{"compound": "Ir6CrMo", "space_group": "P4/mmm", "method": "PBEsol", "ΔH_f [eV per atom]": -0.26}
{"compound": "Cu7Co2", "space_group": "P-31m", "method": "SCAN+rVV10", "remark": "doubtful: it includes the strain energy of another functional's geometry", "ΔH_f [eV per atom]": 0.08}
{"compound": "NiTaB", "space_group": "Cmcm", "system": "at 8 GPa", "method": "HSE06", "V/N [Å^3/atom]": 10.6}
{"compound": "Cd7STe6", "space_group": "R3m", "system": "+1% biaxial (0001) strain at constant perpendicular cell length", "method": "PBEsol", "E(ε) − E(0) [meV per atom]": 1.562, "mean in-plane normal stress in the tension-positive convention [GPa]": 0.944}
{"compound": "C12H16Cl4N2O6Pt", "space_group": "P-1", "method": "rVV10", "computed E_g^dir [eV]": 1.301}
{"compound": "LaBi", "space_group": "P4/mmm", "system": "at 6 GPa", "method": "LDA", "computed bandgap energy [eV]": 0.00, "lab value": "LaBi (NaCl type, Fm-3m) at ambient pressure: band gap 0 eV (a metal, no gap)"}
{"compound": "HfScSrBaO6", "space_group": "F-43m", "method": "PBEsol", "average DOS within approximately ±0.2 eV of the Fermi level [states/eV per atom]": 0.697, "G_H [GPa]": 78.93, "Young's modulus (Voigt–Reuss–Hill average) [GPa]": 200.3, "C11 [GPa]": 291.1, "C12 [GPa]": 70.76, "C44 [GPa]": 62.98}
{"compound": "CuTlSe", "space_group": "P4/nmm", "method": "BEEF-vdW", "electron effective mass [m₀]": 0.28}
{"compound": "ordered Mg0.4Cd0.6S0.8Se0.2", "space_group": "I-4m2", "method": "PET-OMat-S (machine-learned potential)", "ΔH_f [eV per atom]": -0.92}
{"compound": "trirutile TiLi2F6", "method": "GW (G0W0@r²SCAN)", "computed bandgap energy [eV]": 8.77}
{"compound": "ReNiSr2O6", "space_group": "Fm-3m", "method": "r2SCAN", "density [g/cm³]": 7.016, "average nearest-neighbor distance [Å]": 2.103, "a [Å]": 7.876, "average of the 6 shortest interatomic distances from the Ni site [Å]": 2.017}
{"compound": "CoFe2Ge", "space_group": "F-43m", "system": "+2% [001] uniaxial strain, lateral dimensions fixed", "method": "PBEsol", "average nearest-neighbor distance [Å]": 2.455, "shortest center-to-vertex distance in the Co coordination polyhedron [Å]": 2.455, "largest Co–ligand distance in the first coordination shell [Å]": 2.455}